First-principles data

optB88-vdW//r²SCAN+rVV10 gives the reaction [C4H9S]* + RuCpEt(CO)2 → [C4H9S]Ru(C5H5)Et(CO)* + CO (RuCpEt(CO)2 = dicarbonyl(cyclopentadienyl)(ethyl)ruthenium) at a full inhibitor layer of butanethiol (bound by BuSH → C4H9S* + ½ H2; 5.6 per nm²), less one molecule per cell, on clean TiN (100) facet (surface cell area 1.78 nm²) (remark: not checked against measurements; other bonds change too; the reference layer relaxed to a lower form) a reaction energy including product desorption, relative to the separated reactants of 1.76 eV.

rev-vdW-DF2//r²SCAN+rVV10 predicts that the reaction O-H* + HfCpCl3 → O-HfCl3* + CpH (HfCpCl3 = trichloro(cyclopentadienyl)hafnium) at a full inhibitor layer of acetylacetone (enol) (bound by Hacac + OH* → C5H7O2* + H2O; 3.3 per nm²) on amorphous HfO2 with 6.7 OH per nm² (1.19 nm² cell) (remark: not checked against measurements; a surface atom is drawn up, over an unknown barrier; one patch of a glass that a learned potential made) has a ΔE_rxn (separated reactants → adsorbed products) of 0.44 eV and a reaction energy including product desorption, relative to the separated reactants of 0.86 eV.

transition-state theory on r²SCAN+rVV10 gives H2 adsorbed on methylated amorphous SiO2 (a model of SiOCH), with 2.8 Si-CH3 and 1.4 OH per nm², carrying the product of O-H* + Ru(dmpd)2 → O-Ru(dmpd)* + Hdmpd (surface cell area 1.45 nm²) (remark: not checked against measurements; one patch of a glass that a learned potential made; the precursor's own reaction is doubtful; the slab may have a lower form) an E_a(molecular desorption, 250 °C) in the Arrhenius rate law of 0.44 eV, a log10 of the prefactor of molecular desorption in s⁻¹ at 250 °C of 15.3, a log10 of the molecular desorption rate constant in s⁻¹ at 150 °C of 10.2, a log10 of the molecular desorption rate constant in s⁻¹ at 250 °C of 11.2, a log10 of the molecular desorption rate constant in s⁻¹ at 350 °C of 11.8 and a log10 of the molecular desorption rate constant in s⁻¹ at 450 °C of 12.3.

transition-state theory on r²SCAN+rVV10 predicts that the reaction Mn(EtCp)2 → Mn(EtCp)* + EtCp* (Mn(EtCp)2 = bis(ethylcyclopentadienyl)manganese) on bare Ru(0001) (1.01 nm² cell, gas at 10 Pa) (remark: this method missed its lab check on sticking probabilities; crowded by its periodic images; from a constrained structure, not a true saddle; the adsorbed molecule has a nearly broken bond; with estimated vibrations) has a log10 of the pre-exponential factor for the reaction from the adsorbed state in s⁻¹ at 250 °C of 13.1 and a common logarithm of the forward reaction rate coefficient (per second, from the adsorbed state) at 250 °C of 6.7.

RPBE//r²SCAN+rVV10 gives the reaction C2F3O2* + H2 → CF3COOH + H* at a full inhibitor layer of CF3COOH (bound by CF3COOH → C2O2F3* + ½ H2; 6.1 per nm²) on bare Cu(111) surface (surface cell area 1.48 nm²) (remark: r2SCAN+rVV10 missed its lab check on layers' densities and losses) a ΔE‡ (from the adsorbed state) of 0.46 eV, a TS energy relative to separated reactants of 1.04 eV, a ΔE_rxn (separated reactants → adsorbed products) of 0.12 eV, a reaction energy including product desorption, relative to the separated reactants of -1.32 eV and an E_des of the gaseous product of -1.44 eV.

optB88-vdW//r²SCAN+rVV10 gives the reaction C2H5O* → C2H4 + OH* at a full inhibitor layer of ethanol (bound by EtOH + OH* → C2H5O* + H2O; 5.7 per nm²) on wz-CoO(0001) with 5.7 bridging OH nm⁻², as a model of the native oxide on cobalt (surface cell area 1.40 nm²) (remark: r2SCAN+rVV10 missed its lab check on layers' densities and losses; the initial surface has a lower form; the reference surface relaxed to a lower form; this method nearly closes the oxide's gap) a reaction barrier of 1.94 eV, a reaction energy with products adsorbed of 0.17 eV and a reaction energy after desorption of the gaseous product of 0.97 eV.

RPBE//r²SCAN+rVV10 gives an inhibitor layer of (tert-butyl)(dimethylamino)dimethylsilane (bound by SiMe2(tBu)(NMe2) → SiC8H20N* + ½ H2) on bare W(110) (1.48 nm² cell) (remark: r2SCAN+rVV10 missed its lab check on layers' densities and losses; its electronic state is in doubt) an areal density at saturation (limit: no sites left, or further molecules bound more than 0.9 eV less strongly than the first) of 2.0 molecules per nm².

HSE06-D3(BJ)//r²SCAN+rVV10 predicts that the reaction N-H* + MoO2Cl2 → N-MoO2Cl* + HCl at a full inhibitor layer of octylphosphonic acid (bound by OctPO3H2 + NH2* → PC8H18O3* + NH3; 4.3 per nm²) on amorphous Si3N4 with 4.3 NH2 and 4.3 NH per nm² (1.16 nm² cell) (remark: not checked against measurements; its edge-sharing tetrahedra may be unusually reactive; one patch of a glass that a learned potential made; other bonds change too; the slab has a lower form) has a reaction energy including product desorption, relative to the separated reactants of 0.40 eV.

transition-state theory on r²SCAN+rVV10 gives the reaction Hf(NMe2)4 → Hf(NMe2)3* + NMe2* (Hf(NMe2)4 = tetrakis(dimethylamido)hafnium) at a full inhibitor layer of butanal (bound by butanal → C4H7O* + ½ H2; 6.1 per nm²) on bare Co(0001) surface (lateral cell area 1.47 nm², under 10 Pa of gas) (remark: not checked against measurements; a structure isn't fully relaxed; from a constrained structure, not a true saddle; the final products' energy is unknown; with estimated vibrations) a log₁₀ of the net reaction rate per surface site (s⁻¹) at 150 °C, side reactions ignored of -68.9, a log₁₀ of the net reaction rate per surface site (s⁻¹) at 250 °C, side reactions ignored of -56.8 and a log₁₀ of the net reaction rate per surface site (s⁻¹) at 350 °C, side reactions ignored of -48.5.

transition-state theory on optB88-vdW//r²SCAN+rVV10 predicts that methoxo(methyl)bis(methylcyclopentadienyl)hafnium adsorbed on 2×1 reconstruction of Si(100) with one NH2 and one H coadsorbed on each dimer and NH2 at the same end of every dimer in a row (lateral cell area 1.18 nm², under 10 Pa of gas) (remark: not checked against measurements; crowded by its periodic images) has a log10 θ_eq of the intact molecule at 250 °C, neglecting reactions of -6.7.

optB88-vdW//r²SCAN+rVV10 predicts that the reaction Ru(EtCp)2 → Ru(EtCp)* + EtCp* (Ru(EtCp)2 = bis(ethylcyclopentadienyl)ruthenium) at a full inhibitor layer of (dimethylamino)trimethylsilane (bound by SiMe3(NMe2) → SiC5H14N* + ½ H2; 1.9 per nm²), less one molecule per cell, on bare Ir(111) surface (surface cell area 1.59 nm²) (remark: not checked against measurements; from a constrained structure, not a true saddle) has a TS energy relative to separated reactants of -0.80 eV, a ΔE‡ (from the adsorbed state) of 0.64 eV and an increase in TS energy caused by the inhibitor, relative to the uninhibited surface, each at its best site of 1.14 eV.

rev-vdW-DF2//r²SCAN+rVV10 gives the reaction Ta(NtBu)(NMe2)3 → C10H26N4Ta* + H* (by C-H scission; Ta(NtBu)(NMe2)3 = (tert-butylimido)tris(dimethylamido)tantalum) at a full inhibitor layer of butanethiol (bound by BuSH → C4H9S* + ½ H2; 5.9 per nm²), less one molecule per cell, on bare Mo(110) surface (surface cell area 1.54 nm²) (remark: not checked against measurements; from a constrained structure, not a true saddle) a TS energy relative to separated reactants of 3.18 eV and an increase in TS energy caused by the inhibitor, relative to the uninhibited surface, each at its best site of 6.16 eV.

transition-state theory on rev-vdW-DF2//r²SCAN+rVV10 gives the reaction O-H* + MoCl5 → O-MoCl4* + HCl at a full inhibitor layer of ethanol (bound by EtOH + OH* → C2H5O* + H2O; 3.4 per nm²), less one molecule per cell, on Mo native oxide, modeled as a-MoO3 with 4.1 OH/nm² (lateral cell area 1.46 nm², under 10 Pa of gas) (remark: not checked against measurements; a structure isn't fully relaxed; from a constrained structure, not a true saddle; its electronic state is in doubt; one patch of a glass that a learned potential made; the top may be a constrained point on the way into the layer; with estimated vibrations) a common logarithm of the forward reaction rate coefficient (per second, from the adsorbed state) at 400 °C of 9.1 and a log10 of the reverse rate constant in s⁻¹ at 400 °C of 12.9.

HSE06-D3(BJ)//r²SCAN+rVV10 gives the reaction O-[C3H9Si]* + MoO2(acac)2 → O-MoO(acac)2(O[C3H9Si])* (MoO2(acac)2 = bis(acetylacetonato)dioxomolybdenum) at a full inhibitor layer of (dimethylamino)trimethylsilane (bound by SiMe3(NMe2) + H* → SiC3H9* + C2H7N; 2.7 per nm²), less one molecule per cell, on amorphous Al2O3 with 7.2×10¹⁴ OH/cm² (surface cell area 1.11 nm²) (remark: not checked against measurements; an unconfirmed saddle; crowded by its periodic images; one patch of a glass that a learned potential made; the slab has a lower form) a ΔE‡ (from the adsorbed state) of 2.88 eV.